Calculations on Nb$_2$In$_{11}$S$_4$ (space group P$\bar{3}$m1) (spin-orbit: if heavy) with phonons alone in r2SCAN, at 300 K yield a phonon-limited electrical resistivity at 300 K (r2SCAN, including any spin-orbit correction) of 40.37 μΩ·cm and an electron MFP at 300 K (r²SCAN, incl. SOC correction if any) of 4.2 nm. Calculations on SrSeO3 (space group P21/m) with G0W0 with the Bethe-Salpeter equation (from r2SCAN) yield a calculated G0W0+BSE optical gap of 5.48 eV, a lowest direct excitonic transition energy from G₀W₀ and the Bethe–Salpeter equation of 5.48 eV and a calculated excitonic binding energy entering the optical bandgap of 0.89 eV. Experiment gives Zr (α (hcp), P63/mmc) a mean surface energy of 1.9 J/m². Calculations on Zr (01$\bar{1}$5) (space group R$\bar{3}$m) with r2SCAN+D4 yield a surface formation energy of 1.71 J/m². With r²SCAN, we obtain for MgTiNi$_2$Bi$_2$ (space group I$\bar{4}$2d) a formation energy of -0.32 eV/atom.